First-principles data

1. rhombohedral AgNbO3 (silver niobate) (space group R3c), shells: Ag 4d O 2p: PBEsol-1/2 on Ag 4d and O 2p bandgap calculated with PBEsol-1/2 applied to the Ag-4d and O-2p orbitals 3.75 eV; vs experiment: AgNbO3 (phase not stated): band gap = 2.86 eV